Simulation summary

compound	symmetry	method	avg. distance from Cs to its 8 NNs [Å]
CsKC$_2$N$_{10}$O$_4$	P1, #1	HSE06	3.276